Simulation summary

## PdCoMn₂ (P4/mmm), (110) surface, 6.2 Å film
vdW-DF2 results
WF: 4.50 eV

## TiHfGeSi₃ (C2), (100) surface, 8.6 Å film
DFT (r2SCAN) results
WF: 4.13 eV

## AuCa₃ (Pnma), (010) surface, 14.6 Å film
DFT (PBEsol) results
WF: 2.70 eV

## CuO (P4₂/mmc), (101) surface, 10.1 Å film
BLYP+U results
WF: 5.51 eV
experiment: CuO (tenorite, C2/c): work function = 5.3 eV